Calculated properties

| compound | case | theory | remark | result |
|---|---|---|---|---|
| α-cristobalite SiO₂(101) surface with 4.9 Si-CH₃ groups per nm² | etch step (*O)3Si(CH3) + HF(g) + NH3(g) → (*O)3SiF + CH4(g) + NH3(g) (HF replacing CH3, with NH3 as the proton's relay), cell area 1.63 nm² | r2SCAN+rVV10 | this method missed its lab check on barriers | forward barrier from the adsorbed state 1.53 eV; saddle-point energy relative to the separated-reactant asymptote 0.51 eV; reverse barrier height measured from the adsorbed product state 2.59 eV |
| hydroxylated α-Al2O3(0001), with 15.3 bridging OH per nm² | reaction O-H* + Ta(NtBu)(NMe2)3 → O-Ta(NtBu)(NMe2)2* + HNMe2 (first ligand exchange), 1.37 nm² cell | HSE06-D3(BJ)//r2SCAN+rVV10 | r2SCAN+rVV10 missed its lab check on barriers; a lower path may exist | forward barrier from the adsorbed state 0.80 eV; saddle-point energy relative to the reactant asymptote -0.43 eV; Ea,rev (from adsorbed products) 0.02 eV |
| (111)-oriented germanium in which every top surface atom carries one H atom | etch step (*Ge)GeF3 + HF(g) + H2O(g) → *GeH + GeF4(g) + H2O(g) (HF breaking the last Ge-Ge back bond, with H2O as the proton's relay; once the site has reacted with 2 HF), cell area 1.25 nm² | RPBE//r2SCAN+rVV10 | r2SCAN+rVV10 missed its lab check on barriers; a barrierless path may exist; a lower path may exist; other bonds change too | forward barrier from the adsorbed state 2.32 eV; saddle-point energy relative to the separated-reactant asymptote 1.99 eV |
| m-HfO₂(-111) surface with mixed hydroxylation, 2.3 bridging and 2.3 terminal OH per nm² | reaction O-H* + Cu(hfac)2 → O-Cu(hfac)* + Hhfac (first ligand exchange), 1.31 nm² supercell | r2SCAN+rVV10 | this method missed its lab check on barriers; a higher saddle may lie on the way; a lower path may exist | Ea (relative to the adsorbed state) 1.14 eV; ΔETS with reactants at infinite separation as reference -1.54 eV; barrier for the back reaction out of an intermediate 0.39 eV; overall energy barrier including desorption (largest rise from any state to a later one) 2.38 eV |
| otherwise clean Si(001)-2×1 | reaction F* + H* → HF(g) (recombinative desorption) at the two atoms of one dimer (Si-F and Si-H), 2.36 nm² cell | r2SCAN+rVV10 | this method missed its lab check on barriers; a lower path may exist; no saddle was found | forward activation energy 3.11 eV |